DFT results

Hg2As3Br (space group C2/c), neutral Br vacancy
functional: r2SCAN
change of the net moment by a vacancy: 0.00 μB

cubic O₇V₂Zr (space group Pa3̄), neutral Vac_V defect
functional: r2SCAN+U
change of the net moment by a vacancy: 1 μB

Bi₂CaS₄ (space group R3̄m), neutral V_S defect
functional: HSE06+D3
change of the net moment by a vacancy: 0.00 μB

B₆O₁₈RhSr₆Y (space group R3̄), neutral V_O defect
functional: r2SCAN
change of the net moment by a vacancy: 0.00 μB